The (100) surface of BaRh2GaAs (I4mm) (6.3 Å film) was studied in HISS, where its calculated band-gap energy equals 0.00 eV.
Zn substituting for Ga (Zn$_{Ga}$) (site 2 of 3) in Y$_2$IrPd$_3$Ga$_4$ (P$\bar{4}$m2) (1 out of 12) was studied in r²SCAN, where its a-axis length equals 4.160 Å, its unit-cell parameter c equals 10.47 Å, its average distance from the impurity site to the 4 nearest atoms equals 2.532 Å and its volumetric strain based on volume per atom equals -0.065 %.
the In$_3$Al$_2$P$_3$Sb$_2$ (11$\bar{2}$0) surface (R3m) (thickness t = 8.4 Å) was studied in r²SCAN, where its γ$_{surf}$ equals 0.53 J m-2.
A neutral Al vacancy (V$_{Al}$) in ZnAl (P4/nmm) (zinc-rich, 32 atoms/cell) was studied in HSE06 (remark: doubtful: it includes the strain energy of another functional's geometry), where its formation energy equals 0.61 eV.